Calculated properties

Formula; Space group; Case; Functional; Remark; Result
Pca2_1 Hf0.5Zr0.5O2(001) ferroelectric capacitor with Si-terminated CoSi2(001) electrodes under short-circuit boundary conditions; -; 10 cation planes thick, ordered alloy, fluorite-type CoSi2 strained to fit the film, abrupt single-domain model, polarization counted from cubic fluorite, at the interface that the polarization points away from; r2SCAN+rVV10; "not checked against measurements; the electrode is strained by up to 5.1%"; "areal density of contacts between hafnium in the film and silicon in the electrode 11.4 per nm²; shortest contact distance between film Hf and electrode Si atoms 3.20 Å; ⟨d⟩ of Hf(film)–Si(electrode) contacts 3.32 Å"
orthorhombic H2 Na1 Pd3; Cmmm; at the r2SCAN equilibrium geometry, lattice constants ordered c < a < b; LAK; -; Fermi velocity averaged over the Fermi surface 6.57 ×10⁵ m/s
intermediate in the aqueous cleavage of the Si-O bond of Si(C3H7)(OH)2-OSiH3 (a cluster model of a low-k film or a silane's monolayer) by water; -; "3 further explicit waters, in pure water, associative path; at this point: adduct"; B3LYP-D4/C-PCM; -; Si–O_LG distance (LG: leaving group) 1.781 Å
Si0.5Ge0.5(100)-(2×1), initially with one Cl on each dimer atom, in which 1.6 Cl per nm² have been swapped for F; -; removal of one surface atom as SiF(g), 1.23 nm^2 surface supercell; HSE06//r2SCAN+rVV10; "not checked against measurements; an upper bound; one random arrangement of the alloy"; lowest removal energy found among the sites, with any ligands supplied by the surface 5.45 eV
gaseous Lu(OH); -; name: hydroxolutetium; B2GP-PLYP-D3(BJ)//ωB97X-D3(BJ); not checked against measurements; "vertical ionisation energy (VIE) 6.59 eV; adiabatic ionization energy (AIE) 6.57 eV"
rhombohedral Al2 O3; R-3c; corundum phase, (0001) biaxial tension, equal in-plane strains, relaxed along the plane normal; r2SCAN meta-GGA; -; "Al-O bond length (most elongated bond) under a biaxial strain of 10% 1.987 Å; Al-O bond length (most elongated bond) under a biaxial strain of 12% 2.020 Å; Al-O bond length (most elongated bond) under a biaxial strain of 14% 2.056 Å"
amorphous indium gallium zinc oxide with an atomic ratio of In:Ga:Zn = 3:1:2; -; hydroxyl's O at interstitial H (charge +1); r2SCAN with half a core hole; "such values missed their lab check; a learned potential made the glass; some sites include a lasting rearrangement of the glass"; "site-averaged O K-edge XANES onset energy (16 sites, 0.25 Mb cross-section criterion, 1 eV broadening, energy scale aligned with the measured ZnO peak) 533.49 eV; O K-edge onset (σ = 0.25 Mb, 1 eV broadening, calibrated to expt. ZnO peak, min. of 16 sites) 532.96 eV; O K-edge onset (σ = 0.25 Mb, 1 eV broadening, calibrated to expt. ZnO peak, max. of 16 sites) 534.53 eV; site-to-site variation in the oxygen K-edge onset (1σ, 16 sites) 0.43 eV; ⟨E_onset⟩ of O K-edge XAS over the 6 sites bound to 2 In and 1 Zn (σ = 0.25 Mb, 1 eV smearing, energy scale set by the measured ZnO peak) 533.40 eV; O K-edge XAS leading-edge position at a cross section of 0.25 Mb, averaged across the 3 absorbing atoms each bonded to 3 In, with 1 eV broadening and energies calibrated to the measured ZnO peak 533.11 eV"
α-cristobalite SiO2(101) with OSiMe3 and OH coverages of 2.4 and 2.4 nm⁻²; -; "O atom (in O4Ru; bonded to Ru, and to C of the surface) of reacted RuO4 (turned into CH3O4Ru (with CH3 from the slab, on Si)), at a coverage of 0.61/nm²"; r2SCAN on r2SCAN+rVV10 geometries; "one of several forms of this termination; other products may be lower; less sure, as electrons probably drifted into a level that the hole pulls down"; "Bader charge on O in the core-hole state, including the charge of the hole -0.58 e; gain in QTAIM electron population of the adsorbate due to the core hole (exaggerates the charge transfer) 0.35"